Compound	System	Functional	Remark	Thermochemical threshold energy at 0 K [eV]
the gas-phase dissociative electron attachment e⁻ + InH2(NHMe) → InH(NHMe)⁻ + H	-	CCSD(T)//ωB97X-D3(BJ)	not checked against measurements	1.46
CoFCl⁻ + F dissociation channel of electron attachment to an isolated CoF2Cl molecule	-	r2SCAN-D4//ωB97X-D3(BJ)	not checked against measurements	1.29
gas-phase DEA reaction MoH2F2 + e⁻ → MoHF2 + H⁻	-	ωB97M-V//ωB97X-D3(BJ)	not checked against measurements; a ground state's spin is unsure	1.82
electron-impact ion-pair formation from gas-phase CH2FCN yielding CH2F⁺ and CN⁻	parent molecule: fluoroacetonitrile	CCSD(T)//ωB97X-D3(BJ)	not checked against measurements	10.06
gas-phase dissociative electron attachment e⁻ + nPrCOOH → nPr + HOCO⁻	parent molecule: butyric acid	r2SCAN-D4//ωB97X-D3(BJ)	not checked against measurements	2.43
gas-phase dissociative ionization e⁻ + TeMeBr → TeBr + CH3⁺ + 2 e⁻	-	B2GP-PLYP-D3(BJ)//ωB97X-D3(BJ)	not checked against measurements	11.91
the gas-phase dissociative electron attachment e⁻ + Ta(SiH3)Cl4 → TaCl4⁻ + SiH3	-	r2SCAN-D4//ωB97X-D3(BJ)	not checked against measurements; a ground state's spin is unsure	0.13
gas-phase dissociative electron attachment e⁻ + SiMe3(acac) → SiMe2(acac) + CH3⁻	acac: acetylacetonato	B2GP-PLYP-D3(BJ)//ωB97X-D3(BJ)	not checked against measurements	1.88
gas-phase DEA reaction GeClBr2 + e⁻ → GeClBr + Br⁻	-	B2GP-PLYP-D3(BJ)//ωB97X-D3(BJ)	not checked against measurements	-1.79
BaCl⁻ + Cl dissociation channel of electron attachment to an isolated BaCl2 molecule	-	B2GP-PLYP-D3(BJ)//ωB97X-D3(BJ)	not checked against measurements	3.91
the gas-phase dissociative electron attachment e⁻ + MoCl5(NMe3) → MoCl4(NMe3)⁻ + Cl	-	B2GP-PLYP-D3(BJ)//ωB97X-D3(BJ)	not checked against measurements	-0.65
SiH3⁻ + Br dissociation channel of electron attachment to an isolated SiH3Br molecule	-	r2SCAN-D4//ωB97X-D3(BJ)	not checked against measurements	2.56